First-principles data

Crystal, Functional, Formation energy [eV per atom]
Cr2AlC MAX phase, OFR2, -0.2